Within optB88-vdW//rev-vdW-DF2, SiH3SiH2SiH2 coadsorbed with a pre-existing acetylacetonate adlayer (1.9 acac per nm²) on a Ni/Si-terminated NiSi(111) slab (1.54 nm² cell, acac: acetylacetonate) (remark: the same calculation in rev-vdW-DF2 missed its lab check on clean surfaces) is found to have an E_form using SiH4 gas and H2 gas as references of -0.93 eV.
The band of the Si-O stretch of O bonded to La and Si (mixed with the antisymmetric Si-O stretch of O bonded to La and two Si; one mode per cell) at the reacting site before the step La-O-H* + Hf(NMe2)4 → La-O-Hf(NMe2)3* + HNMe2 (earlier: LaCp3 binds at O-H and loses Cp as CpH, then H2O replaces the grafted group's Cp with OH, releasing CpH (twice)) on Q³ α-cristobalite SiO2(101) surface (4.9 SiOH nm⁻²) (slab model with a cell area of 1.6 nm²) was studied in rev-vdW-DF2 (remark: other bonds also changed, which the equation doesn't show), where its bond length averaged over the stretching bonds equals 1.601 Å.
Within optB86b-vdW, AbC/AbC-stacked SnSSe over ZrSe2 (S, Sn and Se planes from the bottom up) (anion positions in capital letters, lowest plane first, strained to remove the lattice mismatch) (remark: not checked against measurements) is found to have a calculated energy gap of 0.18 eV.
O_i near the a-HfO2/a-In2O3 interface (inside the amorphous In2O3 film, 1.4 Å off interface 1, +2 state bonded to 2 indium and 1 oxygen, -2 state bonded to 4 indium) was studied in HISS (remark: one site in one model; includes a wider rearrangement of the stack; the defect moves or rebonds away from this site; not converged with the cell's size; its depth differs with its charge; the same calculation in HSE06 missed its lab check), where its E(+2/0) − EV, with EV of amorphous In2O3 equals 1.94 eV.